Compound  Space group  Case  Theory  Result
cubic perovskite CsCdF3  Pm-3m  -  LDA  lowest optical phonon at the zone centre (negative if imaginary) 82.89 cm⁻¹; mean electronic relative permittivity 2.746; long-wavelength refractive index (mean over directions) 1.657; birefringence (extraordinary less ordinary index) 0.000
hexagonal CdSe  -  (0001)-plane biaxial strain: +1.6%  PW91  lowest optical phonon at the zone centre (negative if imaginary) 30.30 cm⁻¹
PbSiSe₃  R3m, No. 160  -  rev-vdW-DF2  lowest optical phonon at the zone centre (negative if imaginary) 22.89 cm⁻¹
ScZnInO₄  R3m, No. 160  (0001)-plane biaxial strain: +3%, cell clamped out of plane  PBEsol  lowest optical phonon at the zone centre (negative if imaginary) 81.39 cm⁻¹; mean electronic relative permittivity 4.842; long-wavelength refractive index (mean over directions) 2.200